Simulation summary

1. Bi2FeTiO6 (No. 15): r2SCAN+U distance to the convex hull 45 meV per atom, D_calc 8.11 g/cm³, formation energy with SOC -1.874 eV atom⁻¹
2. BaIrAs (No. 198): r2SCAN+rVV10 Drude plasma energy ħΩ_p 2.44 eV, Fermi velocity vF (rms) 4.72 ×10⁵ m/s, product of electrical resistivity ρ and carrier mean free path λ 40.0 ×10⁻¹⁶ Ω m²
3. SrCaFeSnO6 (No. 216): r2SCAN+U net magnetization 0.40 μ_B/atom
4. Ti4TaCo (No. 65): DFT (r2SCAN) shortest Ti–Co bond length 2.51 angstrom, shortest Ta–Co bond length 2.74 angstrom, closest Ti–Ti contact distance 2.79 angstrom